First-principles data

Q: What does r2SCAN meta-GGA give for Pd4P (Pm)?
A: The states at the Fermi level per eV per atom of its element (Pd 4d) is 0.26 and the states at the Fermi level per eV per atom of its element (P 3p) is 0.32.

Task: estimate the r2SCAN meta-GGA result for Ga2In2Pd7 (P-1).
Answer: states at the Fermi level per eV per atom of its element (Pd 4d) 0.24, states at the Fermi level per eV per atom of its element (In 5s) 0.067, states at the Fermi level per eV per atom of its element (In 5p) 0.38, states at the Fermi level per eV per atom of its element (Ga 4s) 0.074 and states at the Fermi level per eV per atom of its element (Ga 4p) 0.36

Task: estimate the r2SCAN meta-GGA result for B19 PtTi.
Answer: states at the Fermi level per eV per atom of its element (Ti 3d) 1.09 and states at the Fermi level per eV per atom of its element (Pt 5d) 0.20

Q: What does r2SCAN meta-GGA give for GaCu2Sc (P6_3/mmc)?
A: The states at the Fermi level per eV per atom of its element (Sc 3d) is 1.04, the states at the Fermi level per eV per atom of its element (Cu 3d) is 0.14, the states at the Fermi level per eV per atom of its element (Ga 4s) is 0.019 and the states at the Fermi level per eV per atom of its element (Ga 4p) is 0.52.

Q: What does r2SCAN+rVV10 give for Y2GeSe (I4_1/amd)?
A: The states at the Fermi level per eV per atom of its element (Y 4d) is 0.13, the states at the Fermi level per eV per atom of its element (Ge 4s) is 0.001, the states at the Fermi level per eV per atom of its element (Ge 4p) is 0.17 and the states at the Fermi level per eV per atom of its element (Se 4p) is 0.036.

Q: What does r2SCAN meta-GGA give for ordered TiPdCuIn0.5Ga0.5 (P-4m2)?
A: The states at the Fermi level per eV per atom of its element (Ti 3d) is 1.17, the states at the Fermi level per eV per atom of its element (Pd 4d) is 0.17, the states at the Fermi level per eV per atom of its element (Cu 3d) is 0.16, the states at the Fermi level per eV per atom of its element (In 5s) is 0.014, the states at the Fermi level per eV per atom of its element (In 5p) is 0.19 and the states at the Fermi level per eV per atom of its element (Ga 4s) is 0.016.

Q: What does r2SCAN meta-GGA give for Ni4Rh7Ir (P-1)?
A: The states at the Fermi level per eV per atom of its element (Ni 3d) is 1.14, the states at the Fermi level per eV per atom of its element (Rh 4d) is 1.16 and the states at the Fermi level per eV per atom of its element (Ir 5d) is 1.12.

Task: estimate the r2SCAN+rVV10 result for Y6C2I7 (C2/m).
Answer: states at the Fermi level per eV per atom of its element (Y 4d) 0.56, states at the Fermi level per eV per atom of its element (C 2p) 0.055 and states at the Fermi level per eV per atom of its element (I 5p) 0.045